Calculated properties

Crystal; Symmetry; Method; Remark; Energy per atom referenced to the Cmmm structure [meV per atom]
titanium monosilicide; P6₃/mmc; TPSS; doubtful: it includes the strain energy of another functional's geometry; 563.3
AgZr₂; I4/mmm; AM05; doubtful: it includes the strain energy of another functional's geometry; -151.2